DFT results

compound  space group  theory  result
SrPtZnAl2  I4mm  r2SCAN  resistivity from phonons at 300 K (in the basal plane) 16.53 μΩ cm; resistivity from phonons at 300 K (along c) 30.31 μΩ cm; electron-phonon coupling constant λ 0.549; electrons' mean free path at 300 K 6.532 nm
SrRuTeO6  P312, trigonal  r2SCAN  net magnetic moment 0.22 μB/atom